DFT results

COOH on EtCp-precovered Ir(211) (1.6 EtCp/nm²), in-plane cell area 1.82 nm²; RPBE//rev-vdW-DF2 (remark: the same calculation in rev-vdW-DF2 missed its lab check on clean surfaces); formation energy E_f with respect to gaseous H2O, CH4 and H2 1.41 eV